PBE0 run on Na₄PBr [R3̄m], S_Br, substitution level 1/4 finished: computed electronic gap between occupied and empty levels = 0.000 eV
r²SCAN run on Ge₇Si [Pmn2₁], Sb_Si, substitution level 1/4 finished: computed electronic gap between occupied and empty levels = 0.000 eV
PBEsol run on In₂Cu₂SeS₃ [C2], Ni_Cu, substitution level 1/8 finished: computed electronic gap between occupied and empty levels = 0.000 eV
r²SCAN run on In2PAs [P3m1], Pb substituting for In (site 3 of 6), 1 in 18 finished: computed electronic gap between occupied and empty levels = 0.000 eV
PBE0 run on body-centered tetragonal Li₃BN₂, Si_N, substitution level 1/8 finished: computed electronic gap between occupied and empty levels = 0.000 eV
PBEsol run on GaSb [P3m1], neutral Ga-on-Sb antisite, 36-atom cell finished: computed electronic gap between occupied and empty levels = 0.000 eV
PBE+D3(BJ) run on GaInN₂ [P3m1] finished: computed electronic gap between occupied and empty levels = 0.191 eV
mBJ run on NbTaAsP [Cm], v_Nb[0] (next to 4 As and 2 P), periodic cell with 36 atoms finished: computed electronic gap between occupied and empty levels = 0.000 eV